freestanding Hf0.5Zr0.5O2 membrane with (001) faces and 2 cation layers, derived from the monoclinic P21/c polymorph, alternating planes of hafnium and zirconium, lateral lattice allowed to relax, areas as originally cut, pristine surfaces by one-shot HSE06 on r²SCAN+rVV10 orbitals and geometries (remark: not checked against measurements; the film left that phase as it relaxed, and what it became depends on the search) => surface excess energy per unit area relative to the parent crystal, averaged over both sides 0.707 J/m^2, E − E(bulk monoclinic P21/c) 586.8 meV per cation
substrate-free HfO2 film with a thickness of 4 cation layers, cut parallel to the (100) plane of the polar Pca21 crystal, polar axis ∥ c, uncapped, with in-plane lattice relaxation, areas quoted as cut by r²SCAN+rVV10 (remark: not checked against measurements; the film left that phase as it relaxed, and what it became depends on the search) => surface excess energy per unit area relative to the parent crystal, averaged over both sides 1.422 J/m^2, E − E(bulk monoclinic P21/c) 605.5 meV per cation, absolute difference in E_vac between the top and bottom surfaces 0.00 eV
a free-standing (001) film of 8 cation layers cut from polar orthorhombic (Pca21) ZrO2, polar axis c, with 2 × (O replaced by 2 F) on each face per 27 Å² cell, faces named by its polarization as cut by PBEsol on r²SCAN+rVV10 geometries (remark: not checked against measurements; the film left that phase as it relaxed, and what it became depends on the search) => slab excess energy over the bulk crystal and isolated HF and H2O at 0 K, divided by the combined area of both faces -1.419 J/m^2, excess energy over the bulk monoclinic (P21/c) polymorph and free HF and H2O molecules at 0 K -243.3 meV per cation, vacuum level difference between the polar faces (positive minus negative) 0.01 eV